Calculated properties

crystal	space group	method	result
La3Lu	Pm-3m	PBEsol, quasi-harmonic to first order	PBEsol coefficient of linear thermal expansion (CLTE) at 300 K, averaged over the three axes 9.3 ppm/°C; PBEsol mean coefficient of linear thermal expansion (CLTE) between 300 and 1000 K 10.0 ppm/°C; Grüneisen γ (PBEsol, 300 K) 0.70; PBEsol thermal pressure coefficient at 300 K 0.91 MPa/K
NaDyPb2	P4/mmm	PBEsol, quasi-harmonic to first order	PBEsol coefficient of linear thermal expansion (CLTE) at 300 K, averaged over the three axes 19.4 ppm/°C; Grüneisen γ (PBEsol, 300 K) 1.73